Simulation summary

## TlPd<sub>2</sub>Fe<sub>6</sub>LaSb<sub>24</sub> in P2, temperature: 300
r2SCAN results
lattice thermal conductivity along c at 300 K by the Boltzmann equation in r2SCAN: 2.10 W/(m K)

## Ga<sub>2</sub>Hg<sub>3</sub>Cu<sub>2</sub>S<sub>2</sub>Cl<sub>6</sub> in P-1, gap: own, wavelength: 1064, thickness: 500
r2SCAN with independent particles and HSEsol's gap results
spread of the onset of absorption between polarisations: 0.53 eV
absorption coefficient at 1064 nm: 0.00 per μm
limiting solar efficiency of a film 500 nm thick: 11.3 %
electronic permittivity by independent particles: 4.61